Computed values

Calculations on Na2Te2O5 (sodium ditellurite) in No. 15 with HSE yield a computed smallest direct gap of 4.02 eV.
Calculations on NaCl-type gadolinium phosphide with r²SCAN yield a bulk elastic modulus of 85 GPa.
With r²SCAN, we obtain for Ba(OH)2·H2O in Cm a computed smallest direct gap of 4.77 eV.
With r²SCAN+U fit to orders, we obtain for CoF3 (cobalt trifluoride) in No. 72 a width of the magnon spectrum from mapping the energies of magnetic orders onto a spin model of 95 meV, a Curie–Weiss temperature Θ_CW from exchange parameters fitted to magnetic orderings of -812 K, a spin-wave velocity v_sw from exchange constants fitted to different magnetic orders of 31.8 km/s and a T_N^MF (total-energy mapping) of 728 K.